Computed values

r²SCAN run on La2Co4InGa3 (space group P-4m2), uniaxial [001] strain of +1%, laterally clamped finished: mean nearest-neighbour (NN) spacing = 2.590 Å, d_min(La–first shell) = 3.151 Å, longest center-to-vertex distance in the La coordination polyhedron = 3.489 Å
r²SCAN run on Ti10TaNb (space group C2/m), (001) biaxial strain, ε_∥ = +3.6%, ε_⊥ = 0 finished: mean nearest-neighbour (NN) spacing = 2.951 Å, d_min(Ta–first shell) = 2.971 Å, longest center-to-vertex distance in the Ta coordination polyhedron = 2.996 Å
r²SCAN run on CoIrSb2O8 (space group P-1), (010) biaxial strain, ε_∥ = +1.5%, ε_⊥ = 0 finished: mean nearest-neighbour (NN) spacing = 1.929 Å, d_min(O–first shell) = 1.863 Å, longest center-to-vertex distance in the O coordination polyhedron = 2.123 Å
r²SCAN run on Mg3Hg2ZnTe6 (space group Cm), with the lattice vectors of Cd3Hg2ZnTe6 finished: mean nearest-neighbour (NN) spacing = 2.773 Å, average nearest-neighbor distance at the 4-coordinate Mg site = 2.813 Å
rev-vdW-DF2 run on Hf2NbSe6 (space group C2/m), on the lattice of Hf2VSe6 finished: mean nearest-neighbour (NN) spacing = 2.635 Å, average nearest-neighbor distance at the 6-coordinate Nb site = 2.622 Å
r²SCAN run on SbGa3Se4Te2 (space group Cm), uniaxial [100] strain of +1.6%, laterally clamped finished: mean nearest-neighbour (NN) spacing = 2.466 Å, d_min(Ga–first shell) = 2.381 Å, longest center-to-vertex distance in the Ga coordination polyhedron = 2.679 Å
r²SCAN run on LuFe2CoC (space group P4/mmm), with the lattice vectors of ScFe2CoC finished: mean nearest-neighbour (NN) spacing = 2.094 Å, average nearest-neighbor distance at the 12-coordinate Lu site = 2.741 Å
r²SCAN run on ZrTi2Si2 (space group P4/mbm), -3% uniaxial strain along [001], other dimensions held finished: mean nearest-neighbour (NN) spacing = 2.550 Å, d_min(Zr–first shell) = 2.752 Å, longest center-to-vertex distance in the Zr coordination polyhedron = 3.289 Å